| compound | space group | system | functional | remark | result |
|---|---|---|---|---|---|
| potassium zinc antimonide (KZnSb) | P4/nmm, #129 | - | PET-OMAD-S (machine-learned potential) | without LO-TO splitting | top optical phonon 173 cm-1 |
| Ta-Pt compound TaPt | Pmma, #51 | +1% uniaxial strain along [001] | r2SCAN meta-GGA | - | lowest optical phonon at the zone centre (negative if imaginary) 55.80 cm⁻¹ |
| ordered GaP$_{0.2}$As$_{0.2}$Sb$_{0.6}$ | R3m, #160 | +1.6% biaxial strain in the (10-10) plane, other dimensions held | DFT (PBEsol) | - | energy relative to the unstrained cell 5.528 meV/atom; mean in-plane stress, positive in tension 2.094 GPa |
| Pt-Cu compound PtCu$_{3}$ | Pmmm, #47 | - | r2SCAN meta-GGA | - | density 12.74 g/cm³; mean distance to the nearest neighbour 2.545 Å; lattice constant a 2.701 Å; lattice constant b 3.546 Å; lattice constant c 5.250 Å; mean distance from the Pt site to its 12 nearest neighbours 2.633 Å |